Formula; Space group; System; lab value; Theory; Remark; Result
Cd2TiSnO6; R3; -; -; PBEsol; -; direction-averaged hole mass mh (harmonic mean) 1.245 m_0
Cs2K3AgO2Te; P-4m2; -; -; MACE-MPA-0 (machine-learned potential); -; "elastic modulus C44 8.25 GPa; Poisson's ratio νH in the Hill approximation 0.293; polycrystalline longitudinal elastic wave velocity vl 3.147 km s⁻¹; transverse elastic wave velocity in the polycrystal 1.704 km s⁻¹; Debye temperature from elastic constants 172.9 K"
Rb₂Ni₃GeF₁₂; R3̄m, no. 166; -; -; r2SCAN; -; maximum atom-resolved spin moment 1.760 μB
InScO₃; R3m, no. 160; -; -; PBE; -; atomic volume 14.7 A^3/atom
KNO3; R3m; +3% uniaxial strain along [1-100], other dimensions held; -; HSE06@PBE; -; calculated E_gap 5.09 eV
TiSi6C7; R3m; +1.5% uniaxial strain along [0001], other dimensions held; -; PBEsol; -; "direction-averaged hole mass mh (harmonic mean) 0.798 m_0; strain energy per atom 3.568 meV/atom; uniaxial stress σ (positive in tension) 7.143 GPa"
La2RuFeSi2; P-4m2; -; -; TPSS; doubtful: it includes the strain energy of another functional's geometry; formation energy from the elements -0.66 eV/atom
In₄PAs₂Sb; P3m1, no. 156; ordered P3m1 structure with 10% unlike-atom pairs; -; PBEsol; -; configurational energy relative to the ordered P3m1 structure containing 20% unlike pairs -0.228 meV/atom
Ga2TeSe; P3m1; +2.4% biaxial strain in the (0001) plane; -; PBE+D3(BJ); -; "strain energy per atom 7.913 meV/atom; average in-plane stress (tensile positive) 1.991 GPa"
BaAl₂PbO₆; P4/mmm, no. 123; P = 1.5 GPa; -; PBEsol; -; atomic volume 11.0 A^3/atom
GeSi₂O₆; C222, no. 21; ε_biax = -1% in the (100) plane; -; PBEsol; -; "a 5.194 Å; lattice parameter b 8.958 Å; unit-cell edge length c 5.612 Å; mass per unit volume 2.859 g/cc; average nearest-neighbor distance ⟨dNN⟩ 1.628 Å; minimum distance from O to its nearest neighbors 1.613 Å"
Y2ZrO5; C2/c; +2.25% biaxial strain in the (001) plane; -; MACE-MPA-0+D3(BJ) (machine-learned potential); -; "strain energy per atom 10.16 meV/atom; average in-plane stress (tensile positive) 4.944 GPa"
4H-ZnS; P63mc; +1.6% biaxial strain in the (10-10) plane, other dimensions held; unstrained ZnS (4H, P63mc): band gap = 3.85 eV; HSE06@PBE; -; calculated direct gap Eg,dir 3.240 eV
Hf₂S₃Se; P3m1, no. 156; +3.38% [0001]/[112̄0] shear strain; -; LDA; doubtful; electron band mass 0.59 m_0
Zr₅Al₂C₃; R3̄m, no. 166; ε_biax = -0.5% in the (0001) plane; -; PBEsol; -; εzz (z normal to the (0001) plane) 0.281 %
HfSnSe₄; Cmmm, no. 65; -; -; LDA; doubtful: it includes the strain energy of another functional's geometry; E − E(R3̄m) -31.17 meV/atom
ScIn₃N₄; Pm, no. 6; -; -; PET-OMat-S (machine-learned potential); -; formation energy from the elements -0.39 eV/atom
chromium mononitride (CrN); I4/mmm, no. 139; -; -; optB86b-vdW; -; magnetic moment per atom 0.00 μB/atom
Hf2SSe3; P3m1; -; -; PBE+D3(BJ); -; lowest zone-centre optic mode frequency (negative when imaginary) 23.83 cm-1
Ge₂GaSb₃Se₈; C222, no. 21; -; -; MACE-MPA-0 (machine-learned potential); -; lowest zone-centre optic mode frequency (negative when imaginary) -76.22 cm-1
Na4GeCS6; Cm; -; -; PBE; -; electron band mass 1.40 m_0
SnGe₂SiO₈; Cmm2, no. 35; -; -; vdW-DF-cx; -; direction-averaged hole mass mh (harmonic mean) 1.431 m_0
PbSrHfSnO₆; Pmmm, no. 47; lattice parameters set to BaSrHfSnO₆ values; -; r2SCAN; -; "average nearest-neighbor distance ⟨dNN⟩ 2.224 Å; average of the 12 shortest interatomic distances from the Pb site 2.926 Å"
ZrTiSn₂S₈; P2/m, no. 10; ε_biax = -0.8% in the (001) plane; -; PBE+D3(BJ); -; "a 6.278 Å; lattice parameter b 3.556 Å; unit-cell edge length c 11.38 Å; mass per unit volume 4.141 g/cc; average nearest-neighbor distance ⟨dNN⟩ 2.506 Å; minimum distance from S to its nearest neighbors 2.449 Å"